Compound	System	Theory	Remark	ε(+1/0) − E$_{VBM}$, ZnO [eV]	ε(+1/-1) − E$_{VBM}$, ZnO [eV]
interstitial H near the interface of amorphous Al2O3 on ZnO(11-20)	2.7 Å into the amorphous Al2O3 from interface 1, bonded to 1 O at charge +1, bonded to 2 Al at charge -1	HISS	one site in one model; one charge is only metastable; not converged with the cell's size; the same calculation in HSE06 missed its lab check	6.99	4.36